First-principles data

- V_O with 2 N substituting for 2 adjacent O, near the amorphous Al₂O₃/amorphous InGaZn₄O₇ interface, in the amorphous Al₂O₃, 0.2 Å away from interface 1: hybrid DFT (HSE06) (remark: one site in one model; the glass itself may hold the carrier; includes a wider rearrangement of the stack; its depth differs with its charge; this method missed its lab check) +4/+3 trap level above the valence band edge of amorphous InGaZn₄O₇ 0.79 eV